DFT results

- Cl-for-Si substitution at the Si-terminated CoSi2(111)/Ta-terminated TaN(0001) (WC-type) CSL interface, 0.86 nm² of interface per solute atom, surface cell ratio 7:12, relative rotation 10.9°, residual TaN strain -2.2% / -2.2%: r2SCAN (remark: not checked against measurements; an idealized interface, with no sites tried inside the TaN; the conductor would break within itself first) free-surface segregation energy from a substitutional site in bulk CoSi2 (negative if bound) (solute on the TaN fracture surface) -4.81 eV